First-principles data

When gaseous Rh(MeCp)(C2H4) (name: (ethylene)(methylcyclopentadienyl)rhodium) is calculated with G0W0@ωB97X-D3(BJ)//ωB97X-D3(BJ) (remark: not checked against measurements), the binding energy of the occupied level numbered 13 from the HOMO, degenerate sets counted once is 14.1 eV, the binding energy of the occupied level numbered 14 from the HOMO, degenerate sets counted once is 14.7 eV, the binding energy of the occupied level numbered 15 from the HOMO, degenerate sets counted once is 15.3 eV, the binding energy of the occupied level numbered 16 from the HOMO, degenerate sets counted once is 16.9 eV, the binding energy of the occupied level numbered 17 from the HOMO, degenerate sets counted once is 18.0 eV and the binding energy of the occupied level numbered 18 from the HOMO, degenerate sets counted once is 18.7 eV.

We ran HSE on a complex of Y incorporated on the La sublattice and Sr incorporated on the La sublattice in hexagonal La2O3 (No. 164) (charge 0, spin 1/2, about C1 symmetry, nucleus: O with 1 Y at 2.24 Å, 1 Sr at 2.45 Å, 2 La at 2.45 to 2.68 Å and 1 O at 2.49 Å, 2.49 Å from the atom with the most spin) (remark: a lower, rearranged state exists) and found that its oxygen-17 hyperfine interaction tensor eigenvalue closest to zero is 15.0 MHz, its ¹⁷O A-tensor eigenvalue of intermediate magnitude is 15.9 MHz, its largest-magnitude principal value of the ¹⁷O hyperfine tensor is -165 MHz and its core correction A1c to the ¹⁷O Fermi-contact hyperfine coupling is 52.4 MHz.

When ZrO2 + 6.25 at.% Ba + 6.25 at.% Mo (cation basis), orthorhombic Pbca, antipolar (fully relaxed Zr28Ba2Mo2O64 supercell, one special quasi-random structure) is calculated with LDA (remark: not checked against measurements), the shortest pseudocubic lattice parameter is 5.037 angstrom, the middle pseudocubic lattice parameter is 5.075 angstrom and the maximum pseudocubic lattice parameter is 5.226 angstrom.

When a Si dangling bond (three O back bonds) near the SiO2/Si(001) interface (model 2) (2.6 Å into the amorphous SiO2 from interface 1, total charge +1, reaction: Si-H → bare Si + H on a nearby anion) is calculated with r²SCAN (remark: one path at one site in one model; the products have a lower arrangement; only H's modes are counted, with one too many at the saddle; the same calculation in HSE06 missed its lab check), the ΔE_ZPE‡ (forward, H) is -0.049 eV, the ZPE(TS) − ZPE(initial state), D isotope is -0.035 eV, the zero-point contribution to the barrier of the back reaction with hydrogen is -0.109 eV, the ZPVE correction to the reverse reaction barrier with D is -0.077 eV, the reaction ZPE change, products minus reactants, with ¹H is 0.060 eV and the ΔE_ZPE (reaction, D) is 0.042 eV.

We ran DD-r2SCAN on S on C's site next to a vacancy of C in C (Fd-3m) (net spin 1 μB at charge -1 and 0 μB at charge -2) and found that its (2-/-) level relative to the valence band maximum is 4.75 eV and its (2-/-) level's depth below the conduction band minimum is 0.83 eV.

We ran G0W0@ωB97X-D3(BJ)//ωB97X-D3(BJ) on gaseous C6F14 (name: perfluorohexane) (remark: not checked against measurements) and found that its binding energy of the occupied level numbered 25 from the HOMO, degenerate sets counted once is 40.8 eV.

We ran HSE on Ca diffusing interstitially in zinc-blende GaAs (No. 216) (path: the lowest for long-range travel, charge +2) and found that its migration energy barrier is 1.50 eV.

We ran HSE06-D3(BJ)//r2SCAN+rVV10 on the etch step (*C)3SiH + H2O2(g) → (*C)2SiH(OH) + *C(OH) (H2O2 breaking the Si-C back bond) on hydrogen-terminated 4H-SiC(0001) with one Si-H bond per top-layer Si atom (computational cell spanning 0.98 nm² in the surface plane) (remark: not checked against measurements; on the hexagonally stacked one of this polytype's two terraces; other bonds change too) and found that its E(product) − E(separated reactants) is -0.29 eV.

When Si on B's site in h-BN (P63/mmc) (at the measured lattice, charge 0, spin 1/2, about C3v symmetry, nucleus: Si with 3 N at 1.69 Å, part of the defect and with the most spin) is calculated with r2SCAN on HSE06 geometries, the Voronoi spin population of the atom is 0.582 electrons.

We ran one-shot HSE06 on r2SCAN+rVV10 orbitals and geometries on an antipolar Pbca HfO2 (001) slab in vacuum (6 cation layers) (Miller indices based on a 10.0 × 5.2 × 5.0 Å unit cell, unpassivated, 2 La_Hf + 1 V_O per 52 Å² cell, La in the first subsurface cation layer) (remark: the same calculation in r2SCAN+rVV10 missed its lab check; includes a lasting rearrangement of the host) and found that its E_seg vs. slab center (negative favors segregation) is -0.494 eV per La.

We ran G0W0@ωB97X-D3(BJ)//ωB97X-D3(BJ) on gaseous HfPh(OMe)3 (name: trimethoxo(phenyl)hafnium) (remark: not checked against measurements) and found that its binding energy of the occupied level numbered 19 from the HOMO, degenerate sets counted once is 25.7 eV and its binding energy of the occupied level numbered 20 from the HOMO, degenerate sets counted once is 30.1 eV.

We ran LAK on r2SCAN geometries on an In atom (bonded to 6 O; 3.95 Å from the defect) at an O vacancy holding one H (charge -1; as H on metal; the missing O was bonded to 3 In; nearest metals In at 1.8 Å, In at 2.1 Å, In at 2.7 Å, In at 3.5 Å and In at 3.6 Å) in amorphous indium-zinc oxide (2:1 In:Zn) (remark: such values missed their lab check, which had only other elements; a learned potential made the glass; it may ionize in a larger cell; metals trap two of the electrons, and in HSE06 such forms are almost never as stable as charge +1) and found that its ¹¹⁵In C_Q is -166 MHz.

We ran ωB97M-V/SMD//B3LYP-D4 on the solute Ga(OH)2(H2O)-OGa(OH)2(H2O) in liquid H2O (bond at the dash intact, prior to any attack) and found that its WBI(Ga–O_leaving) is 0.45, its q_IAO(central Ga) is 1.41 e, its intrinsic atomic orbital (IAO) charge of the departing oxygen is -0.82 e, its E(HOMO) is -10.924 eV and its ε_LUMO (orbital may be diffuse) is 0.273 eV.

We ran GGA-PBEsol on Ti diffusion in Ru (bulk) (remark: the same calculation in r2SCAN missed its lab check) and found that its activation energy for migration of the Ti–vacancy pair on Ru sites is 2.35 eV.

We ran RPBE ΔSCF on r2SCAN+rVV10 geometries on an O atom (bonded to C, and to Si and Ti of the surface; one of 2 alike) of intact adsorbed Mo(CO)6 on bare C54-TiSi2(001) (coverage 0.64 per nm²) (remark: its lab check passed, but had no case like this; the thin slab distorts; the surface is metastable, as it has a lower form; at best metastable, as a reacted form is lower) and found that its binding energy of the O 1s photoemission line (zero at the Fermi level, calibrated using one measured line) is 531.64 eV.

When the reaction 2 Sb (top layer) → Sb2(g) + a dimer vacancy (desorption of a group V dimer) at the two atoms of one dimer (bare Sb and bare Sb) on clean Si(001)-2×1 terminated by a monolayer of Sb (cell cross-section 2.36 nm² parallel to the surface) is calculated with r2SCAN+rVV10 (remark: for the first to leave a perfect terrace), the ΔE_ZPE of the reaction, with the products at infinite separation is -0.07 eV.

We ran r2SCAN+rVV10 on the band of the O-H stretch of OH bonded to Hf and Si (one mode per cell) at the reacting site after the step Hf-O-H* + Ti(OMe)4 → Hf-O-Ti(OMe)3* + MeOH (earlier: HfCl4 binds at O-H and loses Cl as HCl, then H2O replaces the grafted group's Cl with OH, releasing HCl (three times)) on α-cristobalite SiO2(101) with 4.9 single silanols per nm² (1.6 nm² cell) (remark: not checked against measurements; the product may have lower forms) and found that its infrared intensity I⊥ (per cell, field perpendicular to the surface plane) is 0.7 km/mol.

When a vanadium interstitial in cubic In2O3 (at the global minimum of its migration energy profile) is calculated with DD-r2SCAN (remark: the supercell may bias an open shell's anisotropy; not checked against measurements), the min eig(Pij), elastic dipole tensor, q = +3, EF − E_VBM = 0 (positive for expansion) is 9.1 eV, the intermediate principal value of the elastic dipole tensor (positive = expansive) for charge state +3, Fermi level at the VBM is 11.3 eV and the most positive principal value of the elastic dipole tensor for charge state +3, Fermi level pinned at the VBM (positive for an expansive defect) is 17.0 eV.

When the reaction CHCCHO* → CHCCO* + H* on Rh(100) is calculated with harmonic transition-state theory on RPBE//rev-vdW-DF2, the log10 kf(200 °C) in s⁻¹ is 9.1, the log10 kf(300 °C) in s⁻¹ is 9.9, the log10 kf(400 °C) in s⁻¹ is 10.6, the log10 of the site-normalized backward rate constant in s⁻¹ at unit coverages, 300 °C is 5.3 and the log₁₀ of the surface reaction probability per collision from the gas phase at 300 °C is 0.0.

We ran r2SCAN molecular dynamics on the recoil ejection of F from the surface of fluorinated rutile GeO2(110), with 5.6 terminal F and 5.6 bridging F per nm² (individual trajectory of fluorine recoiling perpendicularly outward from the very top of the slab, initial kinetic energy 5.418 eV, 1 F–Ge bond to the surface, 0 K, 1.07 nm² cell) and found that its magnetization integrated over the atomic spheres of the F at 7.73 fs is 0.00 Bohr magnetons, its magnetization integrated over the atomic spheres of the F at 17.91 fs is 0.00 Bohr magnetons, its magnetization integrated over the atomic spheres of the F at 32.6 fs is 0.54 Bohr magnetons, its magnetization integrated over the atomic spheres of the F at 50.59 fs is 0.67 Bohr magnetons and its magnetization integrated over the atomic spheres of the F at 74.58 fs is 0.72 Bohr magnetons.

We ran optB88-vdW on rev-vdW-DF2 geometries on an ordered monolayer of the sulfonic acid C8H18O3S (R-SO3H → RSO3* + ½ H2, R = octyl) on bare Ir(111) (remark: this kind of calculation missed its lab check) and found that its grafting density giving the lowest per-molecule energy (of 3.93, 4.49 and 5.24) is 3.93 molecules/nm².

When one triplet O2 molecule in amorphous GeS2 (at one cell's lowest site, centred 3.28 Å from the nearest atom of the undisturbed glass, closest contact O to S 3.15 Å, at rest) is calculated with r2SCAN+rVV10 (remark: a learned potential made the glass; the search can miss sites where the gas takes an electron or reacts), the net AIM charge on the molecule is -0.04 e, the spin moment on the molecule normalized to the free-molecule value is 0.99, the molecular bond length is 1.225 angstrom, the greatest distance moved by any atom of the glass is 0.05 angstrom and the deformation energy of the glass is 0.00 eV.

We ran r2SCAN+rVV10//rev-vdW-DF2 on AlH(CH3)2* → Al(CH3)2* + H* on Cl-precovered Al/Rh-terminated RhAl(110) (5.9 Cl/nm²) (1.01 nm² of surface per periodic cell) (remark: this method puts whole depositions too far uphill; a bond is so stretched that an adsorbate may be little more than its pieces; the layer rearranges into a higher form than its reference, and a lower one may exist; it may split as it lands) and found that its energy change of the surface reaction, each species adsorbed on its own is -0.18 eV.

When Rh substituting for one Nb atom at a depth of 2.2 Å in Nb(110) is calculated with BEEF-vdW on rescaled rev-vdW-DF2 geometries (remark: the same calculation in rev-vdW-DF2 missed its lab check on pure metals), the Rh-for-Nb substitution energy vs. solid rhodium and niobium is -0.82 eV and the energy of segregation from the corresponding site 4.6 Å deep to this site (negative if favorable) is 0.48 eV.